Formula & System & Functional & Remark & pre-modification mean ICOHP of the Ge-Ge back bonds that survive, at surface Ge that becomes bonded to 1 added F [eV] & Back-bond strength as mean ICOHP after modification, intact Ge–Ge bonds of surface Ge bonded to 1 added F [eV] \\
\hline
Ge(100)-(2×1), with one Cl on each dimer atom, after replacing 0.8 Cl per nm² by F & 1.28 nm² cell & r²SCAN+rVV10 & from a provisional projection & -4.98 & -5.08 \\